Computed values

DFT (PBEsol) predicts that WMo3 in P2/m (+0.75% biaxial strain in the (001) plane) has a maximum distance from Mo to its first-shell neighbors of 2.741 Å and a lattice strain Δd/d0 of the (001) planes of -0.654 %.
r2SCAN+D3(BJ) predicts that ordered W₀.₂₅Mo₀.₇₅S₁.₅Se₀.₅ in Pmm2 has a maximum distance from Mo to its first-shell neighbors of 2.520 Å.
PBE+D3(BJ) gives ordered W₀.₇₅Mo₀.₂₅S₂ in Pmm2 ((010) plane strained biaxially by -1.2%) a maximum distance from Mo to its first-shell neighbors of 2.398 Å and a lattice strain Δd/d0 of the (010) planes of 0.423 %.
rVV10 gives WMoO6 in Pmc21 (+1% uniaxial strain along [010]) a maximum distance from Mo to its first-shell neighbors of 2.173 Å and a mean strain normal to the load axis of -0.312 %.
DFT (r2SCAN) predicts that NbMo in Cmm2 ((001) plane strained biaxially by -0.5%) has a maximum distance from Mo to its first-shell neighbors of 3.224 Å and a lattice strain Δd/d0 of the (001) planes of 0.534 %.
PBE+D3(BJ) predicts that MoReS₄ in Cm ((100) plane strained biaxially by +0.5%) has a maximum distance from Mo to its first-shell neighbors of 2.447 Å and a lattice strain Δd/d0 of the (100) planes of -0.380 %.
DFT (r2SCAN) gives VMoGeSi₃ in Amm2 (pressure: 1.5 GPa) a maximum distance from Mo to its first-shell neighbors of 2.697 Å and a volume strain εV of -0.775 %.
DFT-LDA gives NbW2MoSi8 in P2/m (+1% biaxial strain in the (010) plane) a maximum distance from Mo to its first-shell neighbors of 2.653 Å and a lattice strain Δd/d0 of the (010) planes of -0.745 %.
DFT (PBEsol) gives WMo₂Si₆ in C222 (-3% [010] uniaxial strain) a maximum distance from Mo to its first-shell neighbors of 2.653 Å and a mean strain normal to the load axis of 0.573 %.
PBE+D3(BJ) gives Mo₃ReS₈ in Pmm2 (+1% [001] uniaxial strain) a maximum distance from Mo to its first-shell neighbors of 2.448 Å and a mean strain normal to the load axis of -0.168 %.
DFT (PBEsol) gives TaW2Mo in P2/m (+2.25% biaxial strain in the (001) plane) a maximum distance from Mo to its first-shell neighbors of 2.819 Å and a lattice strain Δd/d0 of the (001) planes of -1.854 %.
r2SCAN+D3(BJ) gives NbMo₂WSe₈ in Pmm2 a maximum distance from Mo to its first-shell neighbors of 2.540 Å.
DFT (PBEsol) predicts that Mo5B6 in Cmmm (+3% biaxial strain in the (001) plane) has a maximum distance from Mo to its first-shell neighbors of 2.599 Å and a lattice strain Δd/d0 of the (001) planes of -2.046 %.
r2SCAN+D3(BJ) predicts that ordered W₀.₂₅Mo₀.₇₅S₂ in Imm2 (-1% [001] uniaxial strain) has a maximum distance from Mo to its first-shell neighbors of 2.402 Å and a mean strain normal to the load axis of 0.186 %.
DFT (r2SCAN) predicts that AlGaHfMoO₈ in Cm ((010) plane strained biaxially by +1.2%) has a maximum distance from Mo to its first-shell neighbors of 2.200 Å and a lattice strain Δd/d0 of the (010) planes of -0.738 %.
PBE+D3(BJ) predicts that WMo₂ReS₈ in Imm2 ((010) plane strained biaxially by +0.8%) has a maximum distance from Mo to its first-shell neighbors of 2.405 Å and a lattice strain Δd/d0 of the (010) planes of -0.344 %.